Simulation summary

Al5Zr4 (I4/mmm) by linear response in r2SCAN → electron-phonon coupling λ 0.49
CuY2Se (Cmcm) by linear response in r2SCAN → electron-phonon coupling λ 0.35
AgPdHf4 (P4/mmm) by linear response in r2SCAN → electron-phonon coupling λ 0.55
Au7Pd (Fm-3m) by linear response in r2SCAN → electron-phonon coupling λ 0.16
La2PSe (R-3m) by linear response in r2SCAN → electron-phonon coupling λ 0.25
CsCl-type nickel monosilicide by linear response in r2SCAN → electron-phonon coupling λ 0.48
InTi2N MAX phase by linear response in PBEsol → electron-phonon coupling λ 0.40
Ti8ON3 (P2/m), spin-orbit: if heavy by linear response in r2SCAN → electron-phonon coupling λ 0.32
TiZr3N4 (R-3m) by linear response in PBEsol → electron-phonon coupling λ 0.69
Nb3Mo3Al2 (R32) by linear response in PBEsol → electron-phonon coupling λ 0.83
Hf4ZrN5 (I4/m) by linear response in r2SCAN → electron-phonon coupling λ 0.85
CuNbSi (P4/nmm) by linear response in r2SCAN → electron-phonon coupling λ 0.12
A15 Mo3Ge by linear response in r2SCAN → electron-phonon coupling λ 0.47; vs experiment: electron–phonon coupling constant = 0.46 (A15, by McMillan's formula, disordered sample, residual resistivity about 45 uohm cm, mu*=0.1)
Hf3ZrN2 (Pm) by linear response in r2SCAN → electron-phonon coupling λ 0.44
Sc3AsTe2 (C2/c) by linear response in r2SCAN → electron-phonon coupling λ 0.32
PdCaSi (P2_1/c) by linear response in r2SCAN → electron-phonon coupling λ 0.53